First-principles data

TiO2-II (space group Pbcn), (100) surface, 11.3 Å film; MACE-MPA-0 (machine-learned potential); surface energy per unit area 1.01 J/m^2 [expt.: TiO2 (rutile, P42/mnm): mean surface energy = 2.2 J/m² (anhydrous surface)]
(111)-oriented L12 AuAg3 surface (space group Pm-3m, cubic), 4.8 Å slab; DFT (PBE); surface energy per unit area 0.74 J/m^2
Ga2NP (space group P3m1), (11-20) surface, 5.3 Å film; optB88-vdW (remark: doubtful: it includes the strain energy of another functional's geometry); surface energy per unit area 0.75 J/m^2
(110)-oriented half-Heusler NiZnSb surface, 6.2 Å slab; DFT (PBEsol); surface energy per unit area 1.12 J/m^2
(110)-oriented NaLiSe surface (space group F-43m, cubic), 18.4 Å slab; DFT (PBE) (remark: doubtful: the cells may differ in a second way, such as a distortion that only some of them made, so their differences needn't come from the stated change); surface energy per unit area 0.26 J/m^2
Sr2OS (space group R-3m), (11-20) surface, 7.8 Å film; DFT (PBE) (remark: doubtful: it includes the strain energy of another functional's geometry); surface energy per unit area 0.59 J/m^2
(111)-oriented L12 FePd3 surface, 9.0 Å slab; EAM (force field); surface energy per unit area 1.57 J/m^2
(010)-oriented Nb2O5 surface (space group Pmmn, orthorhombic), 12.8 Å slab; DFT (LDA); surface energy per unit area 0.86 J/m^2
In3Ga2P5 (space group I-4m2), (100) surface, 6.1 Å film; PET-OMAD-S (machine-learned potential); surface energy per unit area 0.78 J/m^2
Pt2Mo-type VNi2 (space group Immm), (100) surface, 5.0 Å film; DFT (r2SCAN); surface energy per unit area 2.93 J/m^2
(010)-oriented PdSe2 surface (space group Pa-3, cubic), 9.4 Å slab; MACE-MPA-0 (machine-learned potential); surface energy per unit area 0.19 J/m^2
CoRu (space group P4/mmm), (110) surface, 10.8 Å film; DFT (PBE) (remark: doubtful: it includes the strain energy of another functional's geometry); surface energy per unit area 2.93 J/m^2
(010)-oriented PtCuSn2 surface (space group Pnnm, orthorhombic), 7.1 Å slab; DFT (PBE); surface energy per unit area 0.82 J/m^2
(010)-oriented C54 TiSi2 surface, 10.3 Å slab; DFT (PBEsol) (remark: doubtful: it includes the strain energy of another functional's geometry); surface energy per unit area 2.15 J/m^2
(100)-oriented ordered W0.5Mo0.5Si2 surface (space group C2/m, monoclinic), 7.8 Å slab; DFT (PBE) (remark: doubtful: it includes the strain energy of another functional's geometry); surface energy per unit area 2.50 J/m^2
(010)-oriented Co2Ge surface (space group Pnma, orthorhombic), 7.6 Å slab; DFT (PBEsol); surface energy per unit area 2.15 J/m^2
TiNbRu2 (space group Fm-3m), (110) surface, 6.6 Å film; DFT (PBEsol); surface energy per unit area 2.44 J/m^2
(11-20)-oriented Si2CGe surface (space group P3m1, trigonal), 5.1 Å slab; MACE-MPA-0 (machine-learned potential); surface energy per unit area 0.83 J/m^2
ScVMnCo (space group P4mm), (110) surface, 6.2 Å film; DFT (PBEsol) (remark: doubtful); surface energy per unit area 2.28 J/m^2
NiCuSi (space group F-43m), (110) surface, 5.7 Å film; DFT (PBEsol); surface energy per unit area 1.64 J/m^2
MgCuAl2 (space group Cmcm), (001) surface, 10.7 Å film; DFT (PBE); surface energy per unit area 1.40 J/m^2
beta-Li2SO4 (space group P21/c), (100) surface, 8.1 Å film; DFT (r2SCAN); surface energy per unit area 0.34 J/m^2
InPb4Te5 (space group I4/mmm), (110) surface, 12.8 Å film; DFT (PBEsol); surface energy per unit area 0.22 J/m^2
(100)-oriented ordered Sc0.6Al0.4N surface (space group C2/m, monoclinic), 13.3 Å slab; MACE-MPA-0 (machine-learned potential); surface energy per unit area 2.67 J/m^2